Simulation summary

- strontium indium oxide (Sr$_3$InO) in Pm$\bar{3}$m, V$_{O}^{0}$, pure-element reservoirs, 40-atom supercell: r2SCAN meta-GGA ΔE$_f$ 6.41 eV
- (010) Al$_3$BNP$_3$ surface in Cm, 5.2 Å thick layer: r²SCAN+D4 theoretical smallest valence-to-conduction band gap at the same k-point 0.492 eV
- Sn$_2$Si$_4$C$_3$Ge$_3$ in P1, V$_{Si}^{0}$ (site 4 of 4), supercell of 24 atoms: HSE06 hybrid DFT average DOS within approximately ±0.4 eV of the Fermi level 0.138 states/eV per atom
- platinum boride (Pt$_3$B$_2$) in R$\bar{3}$c, N$_{B}$, sublattice concentration 1/16: MS0 average DOS within approximately ±0.4 eV of the Fermi level 0.217 states/eV per atom
- magnesium zinc oxide (MgZn$_3$O$_4$) in P2$_1$/m: DFT (PBEsol) E$_{form}$ -1.71 eV/atom
- tau-manganese aluminum, Au$_{Mn}$, sublattice concentration 1/16: mBEEF (remark: doubtful) total spin magnetic moment of the cell 41.11 μ_B
- dysprosium iridium ruthenium silicide (Dy$_2$IrRu$_3$Si$_4$) in C222: r2SCAN meta-GGA magnetization M 0.95 μB/atom
- CsAuSe2S in C2/c, (001) surface, 7.0 Å film: HSE06 hybrid DFT theoretical smallest valence-to-conduction band gap at the same k-point 2.700 eV